Q: What does HSE06 give for KLaSSe (space group R3m)?
A: The electron band mass is 0.60 m₀.

Task: estimate the HSE06 result for the cesium rubidium magnesium arsenide Cs2RbMg12As9 (space group Cmmm).
Answer: calculated density 3.397 g cm⁻³, average distance from each atom to its closest neighbor 2.794 Å, lattice parameter along the a axis 6.314 Å, cell length b 18.94 Å, length of lattice vector c 10.77 Å and average bond length from Cs to its 20 closest atoms 4.199 Å

Task: estimate the r²SCAN result for a neutral Sn-on-Nb antisite in NbSn2S6 (space group R-3) (36-atom cell).
Answer: electronic DOS in a window of about ±0.4 eV centered on the Fermi energy 0.234 states/eV per atom

Q: What does r²SCAN give for the point defect Mo_i⁰ in K2MoO3S (space group C2/m) (28 atoms/cell)?
A: The cell spin magnetic moment is 2 μB.

Task: estimate the rev-vdW-DF2 result for a neutral Rh vacancy (11-fold site) in ScRh6As4 (space group P-6m2) (33-atom cell).
Answer: electronic DOS in a window of about ±0.4 eV centered on the Fermi energy 0.532 states/eV per atom

Task: estimate the r²SCAN result for the (101) intermetallic Ti5Co4Al surface (space group P4/mmm) (8.5 Å thick layer) (remark: doubtful).
Answer: net magnetization 0.50 μB per atom

Q: What does r²SCAN give for Zn7S6Se (space group Cm)?
A: The lattice parameter along the a axis is 12.73 Å, the cell length b is 3.840 Å and the length of lattice vector c is 11.51 Å.

Q: What does r2SCAN+SOC give for the (10-10) surface of Zr6CN2 (space group P-31m) (9.8 Å film)?
A: The work function is 3.07 eV.

Q: What does r²SCAN give for the (10-10) surface of CaPtSn (space group P-62m) (6.4 Å film)?
A: The work function is 2.68 eV.

Task: estimate the HSEsol result for the point defect Hg_Al (7-fold site) in intermetallic Sr3Au2Al7 (space group C2/m) (1/21 substitution).
Answer: electronic DOS in a window of about ±0.4 eV centered on the Fermi energy 0.356 states/eV per atom

Task: estimate the PET-MAD-S 1.6 (machine-learned potential) result for Nb4ZnSnC2 (space group P-6m2) (remark: without LO-TO splitting).
Answer: ω_max(Γ) 585 cm^-1

Task: estimate the HISS result for the (110) intermetallic CoPtCu2 surface (space group P4mm) (7.5 Å thick layer).
Answer: electronic DOS in a window of about ±0.2 eV centered on the Fermi energy 0.275 states/eV per atom, near-EF spin polarization -24.30 % and maximum atom-resolved spin moment 2.447 μB